r2SCAN (our DFT code, on a learned potential's structure, grain ang: 18, mesh ang: 45, relaxed ang: 11) predicts that a Σ9(114) grain boundary in W with B in hole 1 has a segregation energy per defect of -4.05 eV and a grain boundary energy (GBE) of -0.37 J/m².

ωB97M-V (PySCF, basis: jun-cc-pV(Q+d)Z) predicts that the HF + Si₃O₃ ring reaction (H-terminated ring, H₂Si site) has a ΔE_rxn of -0.581 eV.

PET-MAD (a learned potential) gives the Ru (101̄5) GB + O interstitial (site #2) a segregation energy per defect of -1.83 eV and a volume expansion per unit boundary area of 0.368 angstrom.

CCSD(T) at the basis limit gives the reaction in which Al(CH₃) inserts into the bond between H₃C and SiH₃ an insertion barrier ΔE‡ of 129.60 kJ mol⁻¹, a reaction energy E_rxn of -110.22 kJ mol⁻¹ and a singlet–triplet splitting of the attacking species of 205.22 kJ mol⁻¹.

HSE06 + spin-orbit coupling gives P_Si at the a-Ti₀.₆₂(Si,Ge)0.38/Si₀.₅Ge₀.₅ contact (sample 2, plane 2, site 3, neighbors: 1 Ti, 2 Ge, 2 Si) an impurity segregation energy from the bulk of -0.75 eV and an electron barrier height shift of -0.200 eV.

r²SCAN predicts that the S-decorated Ru (112̄3) grain boundary (interstitial site 2 + tight substitutional site) has a segregation energy per defect of -1.73 eV, a grain boundary energy (GBE) of -0.14 J/m², a volume expansion per unit boundary area of 1.11 angstrom and a grain boundary specific resistivity of 0.938 fΩ m².

r²SCAN gives Sb for Si in plane 4 (site 1, with 4 Si as neighbours) at a contact of amorphous Ti0.50Si0.50 on Si, sample 17 a volume expansion caused by the dopant of 8.19 Å³, a post-dopant-removal residual energy of 0.00020 eV and a magnitude of the irreversible volume change left after dopant removal of 0.26 Å³.

r2SCAN (our DFT code, on a learned potential's structure) gives the Rh Σ11(113) GB with C and H co-segregated to interstitial sites 1 and 2 respectively a grain boundary specific resistivity of 0.524 fΩ m².